{"compound": "Ga4P2AsSb", "space_group": "P3m1", "method": "GFN1-xTB (tight binding)", "elastic constant C44 [GPa]": 23.06, "Poisson's ratio (Hill average)": 0.307, "Vickers hardness (empirical estimate) [GPa]": 4.178, "longitudinal speed of sound in a polycrystal [km/s]": 4.652, "transverse speed of sound in a polycrystal [km/s]": 2.457, "elastic Debye temperature [K]": 282.2}
{"compound": "ScPdAs", "space_group": "F-43m", "method": "r²SCAN", "elastic constant C44 [GPa]": 59.67, "Poisson's ratio (Hill average)": 0.340, "longitudinal speed of sound in a polycrystal [km/s]": 5.138, "transverse speed of sound in a polycrystal [km/s]": 2.530, "elastic Debye temperature [K]": 317.2}
{"compound": "NbAl", "space_group": "P6_3/mmc", "method": "PET-OMAD-S (machine-learned potential)", "elastic constant C44 [GPa]": 83.99, "Poisson's ratio (Hill average)": 0.347, "longitudinal speed of sound in a polycrystal [km/s]": 5.821, "transverse speed of sound in a polycrystal [km/s]": 2.820, "elastic Debye temperature [K]": 368.5}
{"compound": "Zr2MoIn", "space_group": "P4/mmm", "method": "PET-OMat-S (machine-learned potential)", "elastic constant C44 [GPa]": 47.79, "Poisson's ratio (Hill average)": 0.307, "longitudinal speed of sound in a polycrystal [km/s]": 4.690, "transverse speed of sound in a polycrystal [km/s]": 2.477, "elastic Debye temperature [K]": 300.2}
{"compound": "TiTa2CN2", "space_group": "P-3m1", "method": "PET-OMAD-S (machine-learned potential)", "elastic constant C44 [GPa]": 192.1, "Poisson's ratio (Hill average)": 0.290, "longitudinal speed of sound in a polycrystal [km/s]": 6.320, "transverse speed of sound in a polycrystal [km/s]": 3.436, "elastic Debye temperature [K]": 524.6}
{"compound": "GaInSSe", "space_group": "R3m", "method": "GGA-PBEsol", "elastic constant C44 [GPa]": 23.57, "Poisson's ratio (Hill average)": 0.303, "longitudinal speed of sound in a polycrystal [km/s]": 3.818, "transverse speed of sound in a polycrystal [km/s]": 2.029, "elastic Debye temperature [K]": 243.7}
{"compound": "Sc2MgO4", "space_group": "R3m", "method": "rigid-ion Morse (force field)", "elastic constant C44 [GPa]": 64.96, "Poisson's ratio (Hill average)": 0.354, "longitudinal speed of sound in a polycrystal [km/s]": 8.278, "transverse speed of sound in a polycrystal [km/s]": 3.930, "elastic Debye temperature [K]": 566.7}
{"compound": "Ta3HfV2C6", "space_group": "P4mm", "method": "PET-OMat-S (machine-learned potential)", "elastic constant C44 [GPa]": 147.4, "Poisson's ratio (Hill average)": 0.239, "longitudinal speed of sound in a polycrystal [km/s]": 6.741, "transverse speed of sound in a polycrystal [km/s]": 3.947, "elastic Debye temperature [K]": 589.2}
{"compound": "Mo2W5", "space_group": "R-3m", "method": "PET-MAD-S 1.6 (machine-learned potential)", "elastic constant C44 [GPa]": 118.8, "Poisson's ratio (Hill average)": 0.285, "longitudinal speed of sound in a polycrystal [km/s]": 4.763, "transverse speed of sound in a polycrystal [km/s]": 2.613, "elastic Debye temperature [K]": 345.0}
{"compound": "BaWS4", "space_group": "I41/amd", "method": "GGA-PBEsol", "elastic constant C44 [GPa]": 6.84}
{"compound": "KICl2", "space_group": "P6_3/mmc", "method": "GGA-PBEsol", "elastic constant C44 [GPa]": -0.05}
{"compound": "Zr4AuCu", "space_group": "I422", "method": "MACE-MPA-0 (machine-learned potential)", "elastic constant C44 [GPa]": 28.65, "Poisson's ratio (Hill average)": 0.420, "longitudinal speed of sound in a polycrystal [km/s]": 3.983, "transverse speed of sound in a polycrystal [km/s]": 1.481, "elastic Debye temperature [K]": 182.9}
{"compound": "Ca2AuMg", "space_group": "P4/mmm", "method": "MACE-MPA-0 (machine-learned potential)", "elastic constant C44 [GPa]": 24.33, "Poisson's ratio (Hill average)": 0.272, "longitudinal speed of sound in a polycrystal [km/s]": 3.358, "transverse speed of sound in a polycrystal [km/s]": 1.881, "elastic Debye temperature [K]": 207.5}
{"compound": "Ta5MoN6", "space_group": "P-62m", "method": "PET-OMat-S (machine-learned potential)", "elastic constant C44 [GPa]": 181.3, "Poisson's ratio (Hill average)": 0.249, "longitudinal speed of sound in a polycrystal [km/s]": 6.694, "transverse speed of sound in a polycrystal [km/s]": 3.871, "elastic Debye temperature [K]": 578.5}
{"compound": "CsKLiP", "space_group": "R3m", "method": "PET-OMat-S (machine-learned potential)", "elastic constant C44 [GPa]": 3.15, "Poisson's ratio (Hill average)": 0.211}
{"compound": "CsSr2O6I", "space_group": "R3", "method": "GGA-PBEsol", "elastic constant C44 [GPa]": 19.59, "Poisson's ratio (Hill average)": 0.344, "longitudinal speed of sound in a polycrystal [km/s]": 4.241, "transverse speed of sound in a polycrystal [km/s]": 2.067, "elastic Debye temperature [K]": 264.9}
{"compound": "AgCuAl2", "space_group": "P6_3mc", "method": "MACE-MPA-0 (machine-learned potential)", "elastic constant C44 [GPa]": 14.98, "Poisson's ratio (Hill average)": 0.416, "longitudinal speed of sound in a polycrystal [km/s]": 4.351, "transverse speed of sound in a polycrystal [km/s]": 1.645, "elastic Debye temperature [K]": 221.8}
{"compound": "Y3Ru2Au", "space_group": "P4/mmm", "method": "PET-OMat-S (machine-learned potential)", "elastic constant C44 [GPa]": 31.62, "Poisson's ratio (Hill average)": 0.332, "longitudinal speed of sound in a polycrystal [km/s]": 4.088, "transverse speed of sound in a polycrystal [km/s]": 2.049, "elastic Debye temperature [K]": 248.5}
{"compound": "Ti6Ga2N", "space_group": "P-3m1", "method": "PET-OMat-S (machine-learned potential)", "elastic constant C44 [GPa]": 69.41, "Poisson's ratio (Hill average)": 0.277, "longitudinal speed of sound in a polycrystal [km/s]": 6.417, "transverse speed of sound in a polycrystal [km/s]": 3.564, "elastic Debye temperature [K]": 480.2}
{"compound": "Hg2Zn3S2Te3", "space_group": "R3m", "method": "Stillinger-Weber (force field)", "elastic constant C44 [GPa]": 20.89, "Poisson's ratio (Hill average)": 0.344, "longitudinal speed of sound in a polycrystal [km/s]": 3.852, "transverse speed of sound in a polycrystal [km/s]": 1.879, "elastic Debye temperature [K]": 210.3}
{"compound": "Fe2Co3Pt", "space_group": "P4mm", "method": "SevenNet-0 (machine-learned potential)", "remark": "doubtful: it relaxed to a cell whose proportions differ from the given one's by over 8%", "elastic constant C44 [GPa]": 104.7, "Poisson's ratio (Hill average)": 0.235, "longitudinal speed of sound in a polycrystal [km/s]": 4.452, "transverse speed of sound in a polycrystal [km/s]": 2.620, "elastic Debye temperature [K]": 381.3}
{"compound": "BaCoAsO6", "space_group": "P312", "method": "MACE-MPA-0+D3(BJ) (machine-learned potential)", "elastic constant C44 [GPa]": 29.13, "Poisson's ratio (Hill average)": 0.330, "longitudinal speed of sound in a polycrystal [km/s]": 5.152, "transverse speed of sound in a polycrystal [km/s]": 2.592, "elastic Debye temperature [K]": 363.3}
{"compound": "ZrNiSi4", "space_group": "R-3m", "method": "GGA-PBEsol", "elastic constant C44 [GPa]": 97.91, "Drude plasma energy (mean over directions) [eV]": 3.145, "resistivity times mean free path, ρλ (mean over directions) [10⁻¹⁶ Ω m²]": 26.38, "resistivity times mean free path, ρλ (in the basal plane) [10⁻¹⁶ Ω m²]": 36.56, "Poisson's ratio (Hill average)": 0.273, "longitudinal speed of sound in a polycrystal [km/s]": 7.174}
{"compound": "CdHgSeTe", "space_group": "P3m1", "method": "GGA-PBEsol", "elastic constant C44 [GPa]": 11.37, "Poisson's ratio (Hill average)": 0.364, "longitudinal speed of sound in a polycrystal [km/s]": 3.047, "transverse speed of sound in a polycrystal [km/s]": 1.408, "elastic Debye temperature [K]": 149.5}